compound	case	method	remark	quadrupole coupling C_Q of ¹⁷O [MHz]
amorphous InGaZnO4 (cooled at 270 K/ps)	O atom (bonded to 1 In, 1 Ga and 1 Zn at 1.87 to 2.14 Å), defect-free, quenched sample 8	LAK on r2SCAN geometries	such values missed their lab check; a learned potential made the glass	4.80